First-principles data

Nb$_{4}$BeAs (space group P4/mcc, #124), (100) surface, alternate slab termination by r2SCAN -> surface energy per unit area 2.23 J/m^2
AlSbO$_{4}$ (aluminum antimonate) (space group P2$_{1}$2$_{1}$2, #18), (102) surface by r²SCAN+rVV10 -> surface energy per unit area 2.02 J/m^2
Rb2Cd2O3 (space group P21/c), (11-1) surface by r²SCAN+rVV10 -> surface energy per unit area 0.63 J/m^2
La$_{3}$Al$_{2}$Ge$_{2}$ (space group Immm, #71), (001) surface by PBE -> surface energy per unit area 0.54 J/m^2
CaAu$_{5}$ (space group F$\bar{4}$3m, #216), (100) surface by r²SCAN+rVV10 -> surface energy per unit area 1.17 J/m^2
CsPt$_{2}$Sb$_{2}$ (space group I4/mmm, #139), (001) surface by r²SCAN+rVV10 -> surface energy per unit area 0.40 J/m^2
LiCuO2 (space group Cmme), (100) surface by r²SCAN+rVV10 -> surface energy per unit area 0.66 J/m^2
Rh2Ge (space group Pnma), (101) surface by r2SCAN -> surface energy per unit area 1.89 J/m^2
Rb$_{2}$BaTe$_{2}$ (space group P$\bar{3}$m1, #164), (01$\bar{1}$2) surface by r²SCAN+rVV10 -> surface energy per unit area 0.28 J/m^2
WSi (space group P4/nmm, #129), (101) surface by PBE -> surface energy per unit area 2.55 J/m^2
LiBaSb (space group P63/mmc), (10-11) surface by r²SCAN+rVV10 (remark: perhaps lowered by a distortion) -> surface energy per unit area 0.68 J/m^2
Sr$_{2}$Ir (space group I4/mcm, #140), (211) surface by PBE -> surface energy per unit area 0.38 J/m^2
LaPt (space group Pm$\bar{3}$m, #221), (211) surface by r²SCAN+rVV10 -> surface energy per unit area 1.01 J/m^2
L10 PdZn (space group P4/mmm), (201) surface by r2SCAN -> surface energy per unit area 1.56 J/m^2
hexagonal magnesium diboride, (0001) surface by PBE -> surface energy per unit area 1.92 J/m^2
Ba$_{2}$As (space group I4/mmm, #139), (110) surface, alternate slab termination by r²SCAN+rVV10 -> surface energy per unit area 0.60 J/m^2
CaLuPd$_{2}$ (space group Fm$\bar{3}$m, #225), (111) surface by r2SCAN -> surface energy per unit area 1.04 J/m^2
Th$_{2}$Mo (space group I4/mcm, #140), (211) surface by r²SCAN+rVV10 -> surface energy per unit area 1.32 J/m^2
CaNiGe (space group Pnma), (101) surface, no spin by r2SCAN -> surface energy per unit area 0.68 J/m^2
CsRu$_{2}$As$_{2}$ (space group I4/mmm, #139), (001) surface, alternate slab termination by PBE -> surface energy per unit area 0.49 J/m^2
LuTa$_{8}$Ru (space group P4/nmm, #129), (001) surface by r2SCAN -> surface energy per unit area 0.78 J/m^2
LiMgRuGe (space group F$\bar{4}$3m, #216), (111) surface by r2SCAN -> surface energy per unit area 0.82 J/m^2
AlB2-type ytterbium diboride, (11$\bar{2}$1) surface by PBE -> surface energy per unit area 1.76 J/m^2
half-Heusler zirconium nickel tin, (331) surface, spin polarisation off by r²SCAN+rVV10 (remark: may be polar) -> surface energy per unit area 2.32 J/m^2
brannerite-type zinc metavanadate (space group C2/m, #12), (20$\bar{1}$) surface by r²SCAN+rVV10 -> surface energy per unit area 1.04 J/m^2
LiSrPd$_{4}$ (space group Cmmm, #65), (010) surface by LDA -> surface energy per unit area 1.12 J/m^2
MgZn2-type Mo$_{2}$Ni$_{3}$Si, (0001) surface by r2SCAN -> surface energy per unit area 2.85 J/m^2
CsCl-type RuSi (space group Pm-3m), (100) surface by PBE -> surface energy per unit area 1.82 J/m^2
Ba$_{2}$YO$_{3}$F (space group P4/nmm, #129), (001) surface by r2SCAN -> surface energy per unit area 0.40 J/m^2
W$_{2}$CS$_{2}$ (space group P6$_{3}$/mmc, #194), (0001) surface by r2SCAN -> surface energy per unit area 0.04 J/m^2
Ir$_{4}$Cd$_{2}$B$_{3}$ (space group Imm2, #44), (001) surface by r²SCAN+rVV10 -> surface energy per unit area 1.01 J/m^2
B$_{4}$AsP$_{3}$ (space group P3m1, #156), (11$\bar{2}$1) surface by r2SCAN -> surface energy per unit area 1.92 J/m^2